Calculated properties

Calculations on interstitial Pd in Hf (P63/mmc) with r²SCAN yield a Pd site moment, m(Pd) of 0 Bohr magnetons, an Ω<sub>rel</sub> of 22.0 Å³ and a shortest palladium-hafnium distance of 2.42 Å.

With G0W0@ωB97X-D3(BJ)//ωB97X-D3(BJ), we obtain for gaseous Mg(OEt) (name: ethoxomagnesium) (remark: not checked against measurements) a binding energy of occupied level 7, counted from the highest, with levels of like energy grouped of 15.2 eV, a binding energy of occupied level 8, counted from the highest, with levels of like energy grouped of 15.5 eV, a binding energy of occupied level 9, counted from the highest, with levels of like energy grouped of 19.6 eV, a binding energy of occupied level 10, counted from the highest, with levels of like energy grouped of 23.3 eV and a binding energy of occupied level 11, counted from the highest, with levels of like energy grouped of 29.1 eV.

With HSE06, we obtain for a vacancy on the Ca sublattice in CaF<sub>2</sub> (Fm-3m) (net spin 0 μB at charge 0 and 1 μB at charge -1) a (-1/0) charge transition level above the VBM of 1.65 eV and a (-1/0) charge transition level below the CBM of 7.79 eV.

With RPBE, we obtain for hafnium at the coincidence-lattice interface between Ru(0001) and the O-terminated (0001) face of α-quartz SiO<sub>2</sub> (one solute atom per 0.82 nm², matched at 13:4 surface cells, rotated by 13.9°, SiO2 strained by -0.9% and -0.9%) (remark: the same calculation in r2SCAN missed its lab check; an idealized interface, with no sites tried inside the SiO2; the fracture surfaces are metastable; the bare oxygen-rich face may have a lower form) a solute-induced change in the work of separation per solute atom in the Rice-Wang model, solute on the Ru side after fracture (negative = embrittling) of 2.40 eV.

With transition-state theory with Eckart tunneling on r²SCAN-D4//ωB97X-D3(BJ), we obtain for the gas-phase oxidative addition of CH<sub>3</sub>OH to the acetylacetonate complex Rh(C<sub>2</sub>H<sub>4</sub>)<sub>2</sub>(acac), yielding RhH(C<sub>2</sub>H<sub>4</sub>)<sub>2</sub>(CH<sub>3</sub>O)(acac) (acac: acetylacetonate) (remark: the same calculation in ωB97M-V missed its lab check on rates; may be far slower at low pressure) a log₁₀ of the rate coefficient in cm³ molecule⁻¹ s⁻¹ at 100 °C in the high-pressure limit of -31.8, a log₁₀ of the rate coefficient in cm³ molecule⁻¹ s⁻¹ at 200 °C in the high-pressure limit of -28.2, a log₁₀ of the rate coefficient in cm³ molecule⁻¹ s⁻¹ at 300 °C in the high-pressure limit of -25.8 and a log₁₀ of the rate coefficient in cm³ molecule⁻¹ s⁻¹ at 400 °C in the high-pressure limit of -24.0.

With RPBE on rescaled r²SCAN geometries, we obtain for boron trapped by the nitrogen vacancy in N<sub>5</sub>Ta<sub>4</sub> (I4/m) (the lowest of the inequivalent N sites, B next to 5 Ta) (remark: not checked against measurements) an interstitial B–vacancy binding energy without zero-point correction (positive = attractive) of 3.52 eV and a trapping energy of interstitial boron at the vacancy (positive if trapping is favourable, including r2SCAN zero-point energy) of 3.54 eV.

Calculations on a surface N atom (bonded to 3 Ga, and to Si of the adsorbate; 0.1 Å above the adsorbate-free surface's top heavy atom; one of 2 alike) beside reacted Si2Cl6 (split into Cl4Si2 (on Ga and N) and 2 × Cl (on Ga)) on clean GaN(10-10) (coverage 1.01 per nm²) with PBEsol ΔSCF on r²SCAN+rVV10 geometries (remark: its lab check passed, but had no case like this; other products may be lower) yield a N 1s BE (vs. E<sub>vac</sub> of the adsorbate-free surface, one-point calibration to experiment) of 403.05 eV and a N 1s binding energy shift relative to the substrate peak of 0.97 eV.

Calculations on an O atom (neighbours Zn at 1.80 Å (which has 3 O), Ga at 1.89 Å (4 O), Zn at 1.99 Å (5 O), Zn at 2.16 Å (4 O); 3.59 Å from the defect) at an O vacancy (charge +2; the missing O was bonded to 1 Ga and 3 Zn; nearest metals Zn at 2.5 Å, Zn at 2.7 Å, Zn at 2.8 Å, Zn at 2.9 Å and Ga at 3.0 Å) in amorphous GaZnO_x (Ga/Zn = 1/2) with LAK ΔSCF on r²SCAN geometries (remark: not checked against measurements; a learned potential made the glass; includes a lasting rearrangement of the glass; without the cell's charged background, about 0.2 eV higher per unit of positive charge) yield a XPS chemical shift ΔE<sub>b</sub> of the O 1s level relative to its mean in the defect-free film of -0.01 eV.

With PBEsol, we obtain for the band of the O-H stretch of hydrogen-bonded OH bonded to two Al (the lower in wavenumber of 2 such; one mode per cell) at the reacting site before the step O-H* + O-HfCl3* → (O)2HfCl2* + HCl (earlier: HfCl4 binds at O-H and loses Cl as HCl) on hydroxylated α-Al<sub>2</sub>O<sub>3</sub>(0001) (15.3 bridging OH/nm²) (1.4 nm² cell) (remark: such values missed their lab check in r2SCAN+rVV10) a harmonic frequency ω of 3418 cm^-1.

Calculations on Pt on Zr's site in monoclinic ZrO2 (P21/c) (net spin 1 μB at charge -3 and 0 μB at charge -4, in a metastable form at charge -4) with HISS (remark: one charge is never the lowest (negative U); it has rearranged away from the named sites; this method missed its lab check) yield a (-4/-3) charge transition level above the VBM of 5.39 eV and a (-4/-3) charge transition level below the CBM of 0.75 eV.

Calculations on a W atom (bonded to 2 O at 2.10 to 2.17 Å and 7 W at 2.64 to 3.19 Å; bonded to the added O; in the electrode's outer plane) at interstitial O (1.4 Å outside the electrode's outer plane) in a stack of W(110)/a-Al<sub>2</sub>O<sub>3</sub>/W(110) stack with 6.2 extra O atoms per nm² with r²SCAN ΔSCF (remark: atoms' shifts narrowly missed their lab check; one small model of the interface; the stack has a lower, rebuilt form) yield a XPS binding-energy shift of W 4f from the same atom's defect-free value of 0.34 eV.

Calculations on Mo migration by the vacancy mechanism in IrSi (Pnma) (on Ir's site, paired with a vacancy of Ir, axes b < a < c) with optB86b-vdW on r²SCAN geometries (remark: not checked against measurements) yield a solute–vacancy binding energy (positive = attractive) of 0.11 eV.